Calculated properties

Within PBEsol+SOC, the (100) facet of orthorhombic Cl2H2MnO [Pnma, orthorhombic] (4.4 Å thick layer) (remark: doubtful: it includes the strain energy of another functional's geometry) is found to have an E_surf of 0.20 J m⁻².

Within DFT (PBEsol), neutral interstitial carbon (C_i) in epsilon-CFe3 (C-rich environment, 24 atoms per supercell) (remark: doubtful: the cell's symmetry or starting geometry may have kept it from a lower structure) is found to have a defect formation enthalpy ΔH_f of 1.55 eV.

A neutral vacancy on the iron sublattice (V_Fe) (site 1 of 3) in cubic CoFe14Pt [Pm-3m, cubic] (32-atom supercell, referenced to the pure elements) was studied in GAM (remark: doubtful: it includes the strain energy of another functional's geometry), where its defect formation enthalpy ΔH_f equals 2.72 eV.

Within HSE03, the (010) facet of orthorhombic Nb2Sn3 [Cmce, orthorhombic] (10.1 Å thick layer) is found to have an electron work function of 4.84 eV.

Within DFT (PBEsol), the (001) facet of tetragonal Cu8Pt [I4/mmm, tetragonal] (3.6 Å thick layer) is found to have an E_surf of 1.86 J m⁻².

Within PET-OMat-S (machine-learned potential), triclinic FeNi3Pd [P-1, triclinic] is found to have a cell volume per atom of 12.0 A^3/atom.

trigonal Ba2Sn3Zn6 [P31m, trigonal] was studied in DFT (r2SCAN), where its D(E) averaged from about 0.4 eV below to about 0.4 eV above E_F equals 0.243 states/eV per atom.

The (100) facet of tetragonal InIr2Nb2 [P4/mbm, tetragonal] (7.7 Å thick layer) was studied in DFT (r2SCAN), where its D(E) averaged from about 0.2 eV below to about 0.2 eV above E_F equals 0.816 states/eV per atom.